Y$_{2}$AsTe [No. 160], using the Sc$_{2}$AsTe cell parameters; r2SCAN meta-GGA; density of states within about 0.2 eV of the Fermi level 0.451 states/eV per atom; mean Fermi velocity 4.304 10⁵ m/s; Drude plasma energy (mean over directions) 3.336 eV; Drude plasma energy (in the basal plane) 3.946 eV; Drude plasma energy (along c) 1.495 eV; resistivity times mean free path, ρλ (mean over directions) 21.41 10⁻¹⁶ Ω m²
La$_{4}$SiGeS$_{2}$ [No. 119]; DFT (PBEsol) (remark: doubtful: the average over energy may be far from the value at the Fermi level itself, and can even change the other way); density of states within about 0.2 eV of the Fermi level 0.352 states/eV per atom
Hf4Cr [I4/m]; r2SCAN meta-GGA; density of states within about 0.2 eV of the Fermi level 1.150 states/eV per atom; shear modulus (Hill average) 32.57 GPa; Young's modulus (Hill average) 88.96 GPa; elastic constant C11 141.5 GPa; elastic constant C12 100.9 GPa; elastic constant C13 73.84 GPa
intermetallic HfZr$_{3}$Zn$_{2}$ [No. 99]; HSE06 hybrid DFT; density of states within about 0.2 eV of the Fermi level 0.618 states/eV per atom